Calculated properties

r2SCAN predicts that the (10-10) face of WC-type MoP has a surface energy per unit area of 2.3 J/m^2. r2SCAN+rVV10 predicts that the (110) face of sodium bismuth oxide NaBi3O8 [Cmmm] has a surface energy per unit area of 0.8 J/m^2. r2SCAN gives the (230) face of wurtzite-stannite Cu2HgSiS4 (remark: perhaps lowered by a distortion) a surface energy per unit area of 0.3 J/m^2. r2SCAN gives the (001) surface of BaSrHf2O6 [P4/mmm] a surface energy per unit area of 1.2 J/m^2. r2SCAN+rVV10 predicts that the (031) face of intermetallic La2Th [Immm] has a surface energy per unit area of 1.0 J/m^2. r2SCAN predicts that the (21-30) face of intermetallic ErMgAu [P-62m] has a surface energy per unit area of 1.2 J/m^2. r2SCAN predicts that the (01-12) face of Ti3C2N [P-3m1] has a surface energy per unit area of 1.6 J/m^2. r2SCAN+rVV10 gives the (2-1-13) surface of Tl6SiCS7 [R3] (remark: perhaps lowered by a distortion) a surface energy per unit area of 0.3 J/m^2.